{"compound": "C4H16Ga2MnN4S4", "space_group": "C2/c, no. 15", "method": "r²SCAN+rVV10 shifted to the HSE06 gap", "static index of refraction (electronic only)": 1.86, "high-frequency relative permittivity": 3.48, "optical constant n at 589 nm": 1.90, "static electronic birefringence": 0.062, "refractive-index anisotropy at 589 nm": 0.067, "Abbe number (ν_d)": 34}